{"formula": "hcp Ag", "sg": "P63/mmc", "case": "Nb substituting for Ag, 1 in 36", "xc": "DFT-PBEsol", "remark": "doubtful", "density of states within about 0.4 eV of the Fermi level [states/eV per atom]": 0.387}
{"formula": "monoclinic Ir4In3Sn3", "sg": "P2/m, no. 10", "xc": "hybrid DFT (HSE06)", "density of states within about 0.4 eV of the Fermi level [states/eV per atom]": 0.279}
{"formula": "SrRhGeSi2", "sg": "I4mm", "case": "neutral Ge vacancy, 25-atom cell", "xc": "DFT-PBEsol", "density of states within about 0.4 eV of the Fermi level [states/eV per atom]": 0.416}
{"formula": "bcc W", "case": "substitutional lanthanum atom (La_W), 3.12% La doping", "xc": "DFT (r2SCAN)", "density of states within about 0.4 eV of the Fermi level [states/eV per atom]": 0.440}